Relaxed structures from a DFT study of these cases:
- C on O's site with added H near the interface of amorphous Al2O3 on amorphous InGaZn4O7
- C on O's site near the interface of amorphous Al2O3 on amorphous InGaZn4O7

They can include metastable forms and reference structures, such as a clean host or a free molecule. Learned potentials proposed many of the starting structures, and made any amorphous part.

A periodic cell (Al52CGa11In11O154Zn44, charge +4), relaxed in r2SCAN:
273
Lattice="11 0 0 0 11 0 0 0 25.5228" pbc="T T T"
Al 3.571 1.292 0.029
Zn 0.529 1.326 0.102
Zn 3.509 4.308 0.075
O 5.496 3.897 0.157
Zn 2.395 6.806 0.175
Al 10.637 4.56 0.321
O 8.524 7.605 0.305
Zn 5.109 8.63 0.433
Ga 6.636 0.438 0.528
In 7.366 5.688 0.528
Zn 10.539 7.873 0.472
O 3.206 8.744 0.748
O 6.992 9.658 0.656
Zn 8.547 2.403 1.344
O 2.911 5.546 1.466
O 6.008 7.118 1.504
O 10.361 1.634 1.733
O 3.803 1.881 1.687
O 7.669 4.082 2.025
O 6.789 1.386 2.124
O 10.739 4.485 2.117
In 5.584 3.166 2.247
O 0.774 7.699 2.181
In 7.753 8.329 2.206
Zn 4.388 6.48 2.39
Zn 1.174 5.802 2.492
Zn 2.385 8.886 2.534
Zn 10.674 10.954 2.579
O 9.457 9.522 2.879
O 1.616 10.655 2.986
Ga 3.033 0.972 3.103
Zn 0.221 2.812 3.12
O 4.797 4.837 3.308
O 8.845 6.797 3.275
Zn 10.438 7.902 3.626
Zn 6.159 0.455 3.71
In 8.794 4.773 3.728
O 3.699 7.831 3.657
O 6.914 9.524 3.7
O 4.296 10.744 3.72
O 1.946 2.302 3.971
O 4.834 2.307 4.201
O 1.696 5.509 4.429
Zn 5.233 8.799 4.395
In 3.195 3.927 4.513
Ga 8.613 10.192 4.509
O 10.243 0.302 4.701
O 10.188 3.431 4.723
Zn 5.793 5.554 4.849
Zn 0.949 10.28 4.883
O 7.222 4.186 5.019
Zn 2.449 7.286 5.085
O 0.723 8.334 5.094
O 7.538 0.592 5.274
Zn 4.154 0.197 5.62
O 6.4 7.179 5.601
O 9.061 8.823 5.686
Zn 9.43 1.68 5.822
In 5.855 2.906 5.934
In 0.23 4.936 5.878
O 4.426 4.623 6.018
O 9.193 5.751 5.952
O 2.285 0.04 6.082
Ga 8.126 7.309 6.158
O 5.182 9.582 6.196
Zn 1.383 1.706 6.284
O 1.692 3.576 6.648
O 3.178 7.712 6.826
Zn 6.611 10.788 6.834
O 5.121 1.271 6.955
Zn 8.08 4.456 6.975
In 10.696 8.256 7.007
Zn 5.163 7.934 7.168
O 8.553 2.579 7.269
Zn 2.783 9.583 7.399
O 10.955 1.382 7.538
O 0.517 6.313 7.488
O 6.32 3.906 7.798
Zn 4.761 5.084 7.89
O 8.78 7.588 7.966
O 0.989 9.304 8.169
Zn 2.299 6.844 8.299
Ga 1.907 3.698 8.489
O 5.567 6.711 8.516
Zn 4.123 1.215 8.594
Zn 10.022 2.712 8.607
O 6.947 10.415 8.635
Zn 7.124 2.338 8.651
Zn 0.298 10.996 8.804
O 3.066 5.072 8.924
O 3.88 10.265 8.879
Zn 10.187 5.897 8.955
O 8.579 4.835 9.214
O 2.671 2.235 9.258
Zn 7.152 6.125 9.301
O 0.3 4.043 9.364
In 8.151 8.984 9.494
O 9.682 10.393 9.848
O 5.702 1.781 9.87
O 8.66 2.286 10.071
O 2.682 7.498 10.104
Zn 5.679 10.729 10.157
O 10.586 7.171 10.336
O 1.28 0.134 10.545
In 2.78 9.619 10.544
O 7.547 7.413 10.703
Ga 8.63 0.616 10.831
Zn 3.216 5.291 10.857
Ga 8.425 3.934 11.004
Ga 1.17 7.317 11.162
In 2.286 1.816 11.288
Ga 5.499 2.872 11.307
O 6.629 4.346 11.305
Zn 0.35 4.47 11.345
O 7.277 10.451 11.3
O 4.147 10.948 11.481
O 4.999 8.063 11.631
Zn 10.843 10.139 11.586
O 3.872 3.647 11.661
Zn 9.126 7.107 11.757
O 9.588 5.095 11.851
C 5.616 7.21 12.037
O 1.703 5.767 12.107
O 1.327 8.892 12.074
O 0.611 2.763 12.162
O 9.615 0.499 12.393
O 9.56 8.779 12.678
O 8.38 2.815 12.786
Zn 6.649 5.568 12.865
O 5.658 1.83 13.03
Zn 8.126 10.001 13.027
Al 4.347 0.494 13.128
Ga 10.099 2.158 13.205
O 2.997 1.605 13.303
Zn 4.236 3.301 13.816
O 8.098 6.453 13.751
Zn 0.079 8.546 13.778
Zn 9.663 5.38 13.865
Al 1.98 6.027 14.043
O 3.034 7.463 13.957
Ga 7.116 2.569 14.084
Zn 1.54 2.659 14.151
O 6.193 4.223 14.335
O 2.645 4.374 14.261
O 0.273 6.65 14.339
O 4.24 10.166 14.281
O 10.379 3.753 14.443
O 6.066 8.171 14.41
O 0.151 1.324 14.451
O 7.182 10.533 14.587
Al 2.867 9.077 14.748
O 1.245 9.727 14.748
Zn 4.62 7.101 15.054
Al 7.587 7.467 15.149
Al 5.725 9.756 15.318
Al 0.317 0.021 15.537
O 7.754 1.877 15.676
O 4.302 2.931 15.85
O 9.681 10.388 15.908
Al 8.093 0.161 15.95
O 9.113 7.766 15.988
Al 2.923 4.225 16.135
Al 6.1 4.795 16.074
O 4.401 5.492 16.085
O 1.944 5.941 16.102
Al 10.699 3.678 16.155
Al 0.301 6.658 16.182
O 1.429 3.133 16.258
O 6.722 6.437 16.274
O 3.343 8.584 16.386
O 5.33 0.098 16.586
O 10.219 5.356 16.697
O 6.578 8.944 16.765
Al 4.756 1.72 17.047
O 7.521 4.147 16.956
O 0.462 8.236 17.023
Al 9.826 8.979 17.007
O 0.878 0.436 17.072
O 9.809 2.752 17.292
Al 7.931 2.424 17.54
Al 1.565 1.898 17.59
Al 3.491 6.161 17.603
O 7.754 0.182 17.721
Al 8.675 5.32 17.65
Al 2.111 8.68 17.698
O 3.253 1.47 17.95
Al 6.441 7.461 17.882
O 3.1 4.469 17.963
Al 6.138 10.267 18.031
O 6.066 2.421 18.079
O 5.044 6.456 18.457
O 7.789 6.538 18.589
O 2.465 7.191 18.559
O 9.465 9.44 18.679
O 2.307 9.98 18.835
O 1.05 2.855 18.97
O 5.91 8.795 19.073
O 8.7 1.927 19.207
Al 10.162 3.015 19.179
O 9.22 4.556 19.178
Al 8.959 0.16 19.299
Al 3.377 0.315 19.29
O 5.151 0.162 19.354
Al 2.484 4.052 19.582
Al 5.728 3.029 19.701
O 1.12 5.267 20.012
O 3.929 2.985 20.139
O 6.453 4.619 20.065
Al 5.201 5.857 20.127
O 0.705 8.376 20.132
Al 9.975 8.492 20.087
Al 8.165 5.582 20.199
O 10.678 0.243 20.265
Al 1.972 6.95 20.291
Al 1.197 10.096 20.404
O 9.306 6.978 20.494
O 3.556 5.504 20.606
Al 4.997 8.595 20.58
O 7.761 10.733 20.575
O 2.452 0.369 20.802
Al 6.13 0.293 20.936
O 10.503 3.01 21.005
O 3.268 8.287 20.95
O 5.951 2.032 21.15
O 5.845 7.122 21.191
Al 0.505 4.404 21.411
Al 10.74 1.397 21.703
O 9.516 9.157 21.686
O 5.279 9.918 21.678
Al 4.318 2.536 21.856
O 2.106 3.78 22.014
O 8.328 5.514 22.041
O 1.781 6.595 22.111
Al 9.001 7.26 22.22
Al 8.39 10.425 22.272
O 0.944 10.018 22.368
Al 3.241 5.302 22.481
Al 2.345 0.263 22.593
O 9.231 1.065 22.562
Al 2.919 8.041 22.718
O 3.978 1.077 22.787
O 4.662 4.028 22.782
O 6.811 0.278 22.983
O 1.075 1.572 22.952
O 10.74 4.83 22.966
O 4.163 6.809 23.132
Al 5.929 7.207 23.081
O 7.614 7.873 23.07
Al 8.928 4.524 23.324
O 10.39 7.465 23.321
O 7.511 3.331 23.388
Al 10.595 9.276 23.395
Al 5.046 10.497 23.413
Al 7.872 1.617 23.55
O 3.244 9.791 23.493
Al 1.634 3.236 23.739
Al 0.763 6.332 23.65
Al 5.98 4.151 23.945
O 8.928 9.884 23.955
O 2.275 5.077 24.094
O 5.745 8.823 24.137
O 6.438 5.824 24.153
O 1.888 7.834 24.196
Al 7.696 8.802 24.628
O 3.015 2.69 24.718
Al 2.093 9.514 25.006
O 5.023 0.352 25.129
O 0.383 3.165 25.066
O 9.021 4.683 25.11
O 0.271 9.501 25.112
O 7.965 1.445 25.283
O 2.135 0.266 25.488
O 0.345 6.124 25.457

A periodic cell (Al52CGa11In11O154Zn44, charge +2), relaxed in r2SCAN:
273
Lattice="11 0 0 0 11 0 0 0 25.5228" pbc="T T T"
Al 3.577 1.321 0.014
Zn 0.521 1.358 0.113
O 5.512 3.946 0.149
Zn 3.52 4.383 0.064
Al 10.63 4.593 0.333
Zn 2.308 6.892 0.277
O 8.513 7.618 0.277
Zn 5.1 8.63 0.419
Ga 6.639 0.449 0.523
In 7.353 5.683 0.525
Zn 10.52 7.904 0.481
O 6.987 9.669 0.641
O 3.204 8.799 0.765
Zn 8.548 2.397 1.375
O 2.902 5.577 1.478
O 5.998 7.122 1.492
O 10.362 1.639 1.74
O 3.858 1.854 1.672
O 7.669 4.085 2.035
O 6.804 1.384 2.121
O 10.75 4.503 2.117
In 5.587 3.166 2.247
O 0.805 7.706 2.168
In 7.76 8.328 2.183
Zn 4.396 6.47 2.41
Zn 1.174 5.802 2.547
Zn 2.413 8.921 2.576
Zn 10.702 10.964 2.602
O 9.463 9.534 2.829
O 1.627 10.676 3.02
Ga 3.068 0.991 3.11
Zn 0.242 2.833 3.108
O 8.87 6.774 3.202
O 4.778 4.819 3.318
Zn 10.43 7.92 3.621
Zn 6.132 0.459 3.707
O 3.708 7.825 3.668
O 6.914 9.534 3.653
O 4.282 10.709 3.72
In 8.772 4.775 3.773
O 1.985 2.35 3.867
O 4.869 2.271 4.168
Zn 5.3 8.723 4.391
O 1.689 5.498 4.47
Ga 8.602 10.193 4.476
In 3.19 3.906 4.554
O 10.232 0.279 4.703
O 10.195 3.422 4.708
Zn 5.781 5.475 4.888
Zn 0.952 10.303 4.942
O 7.217 4.135 5.044
Zn 2.435 7.29 5.087
O 0.733 8.341 5.067
O 7.519 0.577 5.254
O 6.395 7.16 5.467
O 9.075 8.743 5.542
Zn 4.144 0.054 5.631
Zn 9.506 1.666 5.845
In 5.883 2.804 5.932
In 0.211 4.882 5.909
O 9.15 5.719 5.959
O 2.303 0.003 6.147
O 4.444 4.539 6.053
Ga 8.094 7.289 6.12
O 5.256 9.509 6.203
Zn 1.515 1.644 6.608
O 1.702 3.551 6.695
O 3.166 7.704 6.826
Zn 6.617 10.756 6.827
O 5.071 1.185 6.925
In 10.661 8.219 6.969
Zn 8.05 4.413 7.097
Zn 5.137 7.838 7.114
O 8.601 2.541 7.264
O 0.489 6.284 7.484
Zn 2.764 9.532 7.547
O 10.941 1.329 7.609
O 6.312 3.679 7.833
O 8.715 7.686 7.892
Zn 4.805 4.895 7.975
O 0.905 9.357 8.056
O 5.659 6.567 8.339
Zn 2.306 6.749 8.264
Zn 4.144 1.176 8.613
Zn 7.162 2.04 8.625
Zn 10.028 2.69 8.641
Ga 1.944 3.707 8.557
O 7.104 10.683 8.638
Zn 0.345 10.978 8.911
O 3.114 5.05 8.995
Zn 10.218 5.847 9.025
O 3.955 10.212 8.96
O 2.603 2.132 9.187
O 8.557 4.844 9.155
Zn 7.199 6.219 9.317
O 0.305 4.036 9.37
In 8.196 9.076 9.472
O 5.667 1.716 9.896
O 9.726 10.422 9.926
O 2.485 7.614 9.954
O 8.659 2.267 10.078
Zn 5.688 10.703 10.22
O 10.502 7.209 10.329
O 1.376 0.062 10.609
O 7.553 7.527 10.634
In 2.89 9.527 10.694
Ga 8.662 0.634 10.921
Ga 8.388 3.91 11
Zn 3.492 5.372 10.975
Ga 1.113 7.283 11.128
In 2.372 1.767 11.328
Ga 5.497 2.798 11.341
O 6.604 4.287 11.322
O 7.291 10.467 11.318
Zn 0.418 4.414 11.374
O 3.812 3.47 11.614
O 4.805 7.912 11.634
Zn 10.875 10.117 11.638
O 4.17 10.923 11.589
O 9.617 5.042 11.759
C 4.733 6.728 11.793
Zn 9.041 7.108 11.774
O 1.688 5.76 12.08
O 1.299 8.822 12.116
O 0.66 2.703 12.169
O 9.662 0.466 12.45
O 9.53 8.758 12.735
O 8.411 2.758 12.778
Zn 6.393 5.598 12.848
O 5.68 1.772 13.076
Zn 8.041 9.901 13.05
Al 4.362 0.438 13.247
Ga 10.146 2.127 13.222
O 3.032 1.56 13.424
O 8.085 6.366 13.617
Zn 9.651 5.306 13.758
Zn 0.099 8.545 13.784
Zn 4.273 3.277 13.854
Al 1.943 6.022 14.017
O 3.003 7.455 13.97
Ga 7.155 2.534 14.094
Zn 1.578 2.651 14.184
O 2.668 4.385 14.236
Zn 4.829 6.856 14.24
O 0.225 6.627 14.281
O 10.394 3.728 14.427
O 6.233 4.136 14.369
O 6.223 8.206 14.421
O 4.247 10.075 14.389
O 0.204 1.296 14.471
O 7.176 10.6 14.602
Al 2.903 8.96 14.904
O 1.281 9.661 14.852
Al 7.686 7.377 15.038
Al 5.787 9.718 15.342
Al 0.351 0.003 15.566
O 7.806 1.894 15.703
O 4.314 3.005 15.903
O 4.454 5.65 15.925
O 9.195 7.789 15.883
O 9.693 10.409 15.94
Al 8.112 0.187 15.963
Al 6.082 4.834 16.042
O 1.877 5.982 16.041
Al 10.69 3.718 16.147
Al 2.951 4.327 16.112
Al 0.2 6.691 16.122
O 1.44 3.198 16.249
O 6.978 6.38 16.303
O 5.321 0.121 16.606
O 10.13 5.376 16.647
O 3.271 8.412 16.553
O 6.601 8.989 16.809
O 7.436 4.115 17.007
Al 9.794 8.986 17.005
O 0.881 0.476 17.097
Al 4.756 1.753 17.061
O 0.401 8.215 17.086
O 9.824 2.767 17.287
Al 3.495 6.454 17.368
Al 1.561 1.958 17.565
Al 7.922 2.436 17.556
Al 8.538 5.394 17.567
O 7.756 0.216 17.739
Al 2.004 8.672 17.809
O 3.154 4.67 17.881
Al 6.461 7.524 17.872
O 3.24 1.513 17.953
O 6.058 2.387 18.131
Al 6.127 10.314 18.05
O 5.041 6.554 18.369
O 7.778 6.615 18.636
O 2.445 7.189 18.603
O 9.442 9.46 18.683
O 1.066 2.955 18.924
O 2.27 10.026 18.863
Al 10.157 3.087 19.138
O 9.183 4.604 19.11
O 5.927 8.851 19.101
O 8.717 1.964 19.216
Al 8.95 0.195 19.296
Al 3.345 0.359 19.291
O 5.11 0.181 19.377
Al 2.503 4.181 19.449
Al 5.698 3.088 19.701
O 6.426 4.679 20.037
O 1.133 5.296 20.034
Al 5.182 5.934 20.037
O 3.895 3.08 20.095
O 0.71 8.417 20.139
Al 9.979 8.515 20.08
Al 8.178 5.619 20.174
O 10.669 0.266 20.275
Al 2 6.965 20.31
Al 1.187 10.136 20.427
O 9.35 6.99 20.499
O 3.558 5.58 20.603
Al 4.991 8.653 20.585
O 7.742 10.793 20.58
O 2.431 0.428 20.816
Al 6.104 0.354 20.938
O 10.52 3.04 20.974
O 3.264 8.346 20.974
O 5.878 2.085 21.154
O 5.825 7.162 21.169
Al 0.558 4.39 21.41
Al 10.729 1.435 21.694
O 9.507 9.187 21.677
O 5.273 9.97 21.692
Al 4.214 2.611 21.831
O 8.337 5.535 22.028
O 2.156 3.777 22.051
O 1.794 6.63 22.126
Al 9.011 7.281 22.211
Al 8.38 10.461 22.262
O 0.935 10.056 22.384
Al 3.258 5.343 22.483
Al 2.327 0.31 22.609
O 9.227 1.1 22.562
Al 2.927 8.074 22.737
O 3.942 1.141 22.801
O 4.658 4.072 22.78
O 6.807 0.322 22.986
O 1.049 1.614 22.964
O 10.766 4.835 22.957
O 7.615 7.899 23.045
O 4.17 6.843 23.14
Al 5.933 7.228 23.052
Al 8.944 4.55 23.312
O 10.398 7.49 23.313
O 7.52 3.36 23.379
Al 10.586 9.302 23.396
Al 5.041 10.537 23.414
O 3.24 9.829 23.502
Al 7.873 1.648 23.555
Al 0.779 6.357 23.657
Al 1.633 3.28 23.767
Al 5.986 4.182 23.924
O 8.918 9.909 23.946
O 2.271 5.114 24.101
O 6.45 5.852 24.131
O 5.745 8.845 24.126
O 1.898 7.863 24.218
Al 7.684 8.819 24.611
O 3.01 2.741 24.754
Al 2.089 9.549 25.011
O 5.029 0.38 25.113
O 0.376 3.197 25.082
O 9.023 4.713 25.099
O 0.263 9.526 25.115
O 7.966 1.471 25.286
O 2.129 0.306 25.469
O 0.327 6.157 25.453

A periodic cell (Al52CGa11In11O154Zn44, charge +4), relaxed in r2SCAN:
273
Lattice="11 0 0 0 11 0 0 0 25.5228" pbc="T T T"
Al 3.643 1.305 0.004
Zn 3.548 4.274 0.046
O 5.47 3.737 0.124
Zn 0.585 1.282 0.176
Zn 2.444 6.825 0.163
Al 10.711 4.54 0.307
O 8.63 7.776 0.264
Zn 5.138 8.666 0.424
Ga 6.671 0.478 0.499
Zn 10.595 7.858 0.459
O 7.04 9.71 0.635
In 7.627 5.864 0.678
O 3.226 8.753 0.767
Zn 8.659 2.277 1.367
O 3.014 5.56 1.407
O 6.058 7.234 1.489
O 3.962 1.831 1.671
O 10.458 1.522 1.826
O 7.791 3.966 1.987
O 6.915 1.338 2.108
O 10.865 4.433 2.108
In 5.751 3.163 2.19
O 0.816 7.612 2.158
In 7.763 8.479 2.235
Zn 4.457 6.551 2.334
Zn 1.34 5.724 2.479
O 8.694 6.59 2.628
Zn 2.347 8.847 2.556
Zn 10.651 10.891 2.827
Ga 3.074 0.923 3.001
O 1.683 10.649 3.037
Zn 0.381 2.751 3.146
O 4.921 4.875 3.185
O 9.519 9.352 3.202
In 9.002 4.75 3.533
Zn 10.488 7.67 3.578
O 3.81 7.927 3.631
O 2.196 2.376 3.821
O 6.986 9.619 3.815
Zn 6.371 0.663 3.859
O 4.409 10.98 3.877
O 5.509 2.53 4.3
O 1.941 5.461 4.376
Zn 5.199 9.098 4.391
In 3.484 3.868 4.5
Zn 5.858 5.737 4.626
O 10.248 3.403 4.679
O 10.352 0.234 4.842
Ga 8.692 10.073 4.838
O 0.982 8.438 4.942
Zn 2.619 7.254 5.048
Zn 1.15 10.403 5.024
O 9.929 6.433 5.109
O 7.611 4.876 5.191
O 7.699 0.576 5.41
O 6.556 7.314 5.475
Zn 4.233 0.537 5.715
In 0.4 4.863 5.714
Zn 9.501 1.671 5.925
O 4.671 4.767 5.91
Ga 8.204 6.577 5.926
In 6.461 3.229 6.102
O 2.447 0.055 6.329
O 9.029 8.985 6.38
O 5.111 9.736 6.353
O 1.755 3.519 6.63
In 10.906 8.046 6.676
O 3.334 7.543 6.826
O 5.277 1.561 6.929
Zn 5.336 7.886 6.91
Zn 6.604 0.047 6.966
Zn 1.624 1.606 7.031
O 8.332 2.673 7.156
O 0.543 6.161 7.422
Zn 3.182 9.5 7.427
O 10.813 1.302 7.616
Zn 4.516 5.329 7.73
O 8.628 6.753 7.726
O 1.206 9.051 8.042
O 5.864 3.946 8.14
Zn 2.193 7.017 8.343
Zn 4.518 2.441 8.479
Ga 1.808 3.863 8.453
O 5.55 6.811 8.498
Zn 9.868 2.673 8.619
In 8.345 8.768 8.562
Zn 0.28 10.702 8.626
O 7.174 10.526 8.702
Zn 7.277 2.831 8.841
Zn 10.072 5.696 8.841
O 2.64 2.241 8.928
O 2.975 5.17 8.912
Zn 7.167 5.874 8.984
O 0.203 4.013 9.336
O 4.312 9.502 9.266
O 8.464 4.553 9.417
O 9.64 10.078 9.598
O 5.741 1.843 9.922
Zn 5.538 8.056 10.015
O 8.657 2.11 10.13
O 10.525 7.09 10.136
Zn 5.533 10.865 10.067
O 7.489 7.597 10.152
O 1.271 0.037 10.331
O 2.668 7.367 10.252
Ga 8.338 0.272 10.366
In 2.732 9.54 10.651
Zn 3.134 5.331 10.883
In 2.294 1.769 11.07
Ga 1.022 7.211 11.136
Ga 8.362 3.824 11.194
Zn 0.213 4.409 11.348
Zn 10.691 9.965 11.304
O 3.85 0.205 11.445
Ga 5.407 2.859 11.391
O 3.695 3.538 11.399
Zn 8.931 7.143 11.42
O 6.951 10.594 11.363
O 6.569 4.271 11.498
O 9.494 5.169 11.826
O 0.542 2.618 11.946
O 9.466 0.277 12.049
O 5.14 8.18 12.024
O 1.15 8.838 11.969
O 1.537 5.7 12.133
O 9.329 8.674 12.537
Ga 10.074 1.797 12.822
O 8.492 2.802 12.897
Zn 6.437 5.612 12.922
C 5.613 7.45 12.903
Zn 7.964 10.005 12.874
Al 4.188 0.611 13.118
O 5.591 1.846 13.103
O 2.919 1.759 13.427
Zn 10.847 8.667 13.661
Zn 9.658 5.472 13.789
O 8.021 6.39 13.796
Zn 1.38 2.847 13.997
Zn 4.228 3.27 13.972
Al 1.824 6.019 14.042
O 2.874 7.506 13.968
Ga 7.125 2.598 14.107
O 5.847 8.017 14.141
O 4.116 10.207 14.189
O 6.158 4.197 14.349
O 2.783 4.481 14.261
O 0.163 6.873 14.296
O 10.921 1.477 14.373
O 10.87 4.165 14.373
O 1.08 9.88 14.529
Al 2.657 9.163 14.616
O 7.104 10.363 14.601
Al 7.487 7.379 15.129
Al 5.516 9.914 15.298
Al 0.237 0.158 15.426
Zn 4.259 7.285 15.373
O 7.71 1.813 15.698
Al 8.017 0.085 15.928
O 9.662 10.463 15.875
O 1.71 5.858 15.986
O 8.841 7.947 16.045
O 4.534 3.191 16.059
Al 10.836 3.901 16.094
Al 5.914 4.714 16.091
Al 0.207 6.75 16.096
O 1.501 3.154 16.23
Al 2.851 4.372 16.16
O 4.259 5.634 16.271
O 6.578 6.403 16.25
O 3.151 8.771 16.273
O 5.295 0.205 16.546
O 6.024 8.806 16.624
O 10.11 5.507 16.659
O 0.928 0.49 16.927
O 7.449 4.177 16.914
O 0.391 8.288 16.963
Al 9.768 9.059 16.979
Al 4.824 1.81 17.136
O 9.849 2.959 17.155
Al 8.009 2.534 17.425
Al 1.608 1.922 17.527
Al 8.639 5.299 17.63
Al 2.032 8.705 17.661
O 7.689 10.826 17.664
O 3.285 1.5 17.947
Al 3.605 6.052 17.927
Al 6.415 7.393 17.863
O 3.019 4.436 18.041
Al 6.025 10.181 17.972
O 6.191 2.37 18.154
O 2.497 7.226 18.518
O 5.14 6.381 18.634
O 7.8 6.528 18.577
O 9.547 9.414 18.687
O 2.246 10.006 18.795
O 8.819 1.803 18.936
O 1.062 2.803 18.952
Al 10.205 2.996 19.089
O 9.178 4.489 19.145
O 5.989 8.744 19.066
Al 8.958 0.069 19.235
O 5.122 0.099 19.312
Al 3.354 0.304 19.26
Al 5.815 3.013 19.739
Al 2.485 3.981 19.687
O 1.137 5.276 20.003
O 6.535 4.582 20.15
O 0.75 8.363 20.126
Al 10.02 8.439 20.071
O 4.01 2.975 20.164
Al 8.213 5.559 20.206
O 10.691 0.23 20.255
Al 5.288 5.802 20.3
Al 1.991 6.962 20.293
Al 1.188 10.107 20.399
O 9.383 6.916 20.487
O 7.788 10.747 20.543
O 3.597 5.488 20.617
Al 5.073 8.552 20.586
O 2.475 0.351 20.784
Al 6.146 0.255 20.878
O 10.491 3.015 20.935
O 3.337 8.251 20.931
O 6.02 1.987 21.155
O 5.923 7.114 21.271
Al 0.479 4.41 21.384
O 9.515 9.123 21.64
Al 10.754 1.412 21.655
O 5.321 9.902 21.657
Al 4.412 2.526 21.883
O 2.111 3.774 21.932
O 8.351 5.529 22.059
O 1.829 6.597 22.104
Al 9.032 7.272 22.215
Al 8.441 10.446 22.232
O 0.973 10.006 22.348
O 9.246 1.097 22.505
Al 3.264 5.286 22.488
Al 2.376 0.258 22.57
Al 2.978 8.031 22.713
O 4.015 1.065 22.767
O 4.732 4.04 22.793
O 1.098 1.571 22.892
O 6.86 0.259 22.983
O 10.765 4.807 22.96
O 7.666 7.873 23.107
O 4.209 6.783 23.154
Al 5.988 7.196 23.173
O 10.443 7.465 23.296
O 7.553 3.347 23.407
Al 8.946 4.551 23.357
Al 10.65 9.273 23.396
Al 5.099 10.493 23.394
Al 7.909 1.624 23.53
O 3.28 9.79 23.475
Al 0.805 6.324 23.638
Al 1.63 3.206 23.705
O 9.006 9.924 23.902
Al 6.043 4.175 24.019
O 2.283 5.028 24.052
O 5.775 8.838 24.132
O 1.939 7.83 24.184
O 6.503 5.84 24.297
Al 7.767 8.872 24.613
O 3.007 2.665 24.69
Al 2.147 9.519 25.006
O 5.072 0.351 25.089
O 0.392 3.106 25.062
O 9.096 4.742 25.124
O 0.332 9.504 25.103
O 8.044 1.432 25.255
O 0.413 6.106 25.439
O 2.209 0.263 25.517
